Ge3 Mg1 S2 Se2 in R-3m
functional: DFT (r2SCAN)
enthalpy of formation: -0.49 eV/atom

Ba1 Cl6 Ni1 in R-3m, at 2 GPa
functional: DFT (PBEsol)
optical reflectivity at a wavelength of 589 nm: 22.91 %
index of refraction at 589 nm: 1.467
extinction coefficient k at 589 nm: 1.235
index of refraction at 193 nm: 2.242
extinction coefficient k at 193 nm: 0.396

Cd1 Cu2 Ge1 S3 Se1 in P1, P1 order with 67% unlike pairs
functional: BLYP
remark: doubtful: it includes the strain energy of another functional's geometry
energy difference ΔE with respect to the Cm arrangement having 67% dissimilar-atom pairs: 11.86 meV/atom

Ag2 O4 Si1 Zn1 in Pc
functional: mBEEF
calculated band-gap energy: 1.19 eV

C₁₀H₁₄O₄Pt in P-1
functional: hybrid DFT (HSE06)
remark: doubtful
orientationally averaged effective hole mass (harmonic average): 1.935 m0

Se2 Si1 in P-3m1
functional: HSE06+D3(BJ)
remark: doubtful: it includes the strain energy of another functional's geometry
relative total energy (P21/c phase taken as zero): 56.32 meV/atom

Al1 Bi3 Ga3 P1 in Pmm2
functional: DFT (PBEsol)
bulk modulus: 49 GPa

Ni1 Ru1 Si3 Ta1 in R3m
functional: DFT (PBEsol)
enthalpy of formation: -0.39 eV/atom

Ga1 O3 Sb1 in P4mm
functional: HSE06+D3
density: 6.526 g/cm^3
mean distance to the closest neighbouring atom: 1.940 Å
unit cell dimension a: 3.597 Å
unit-cell parameter c: 4.711 Å
mean bond length between the Sb site and its 4 nearest neighbours: 2.205 Å

Ag3 Au5 Zr4 in I4mm
functional: EAM (force field)
remark: doubtful: it relaxed to a cell whose proportions differ from the given one's by over 8%
min. optical phonon freq. at Γ (imag. as negative): 16.93 cm-1

ordered Ta₀.₅Nb₀.₅MnNi₂ in P4/mmm
functional: optB86b-vdW
average DOS within approximately ±0.2 eV of the Fermi level: 0.766 states/eV per atom
degree of spin polarisation around EF: -36.89 %
maximum atom-resolved spin moment: 2.255 μB

NbRuFeIn in F-43m
functional: AM05
min. optical phonon freq. at Γ (imag. as negative): 176.2 cm-1

SrZrO3 in Cmcm, +1.8% shear strain between [100] and [001]
functional: hybrid DFT (HSE06)
calculated band-gap energy: 5.09 eV

Ga3 Se2 in R-3m
functional: MS1
enthalpy of formation: -0.24 eV/atom

Sn4GeS4Se in R3m
functional: N12
volume: 24.4 Å3/atom

Cs1 Hg2 In1 Te4 in I222
functional: DFT (LDA)
remark: doubtful: it includes the strain energy of another functional's geometry
enthalpy of formation: -0.34 eV/atom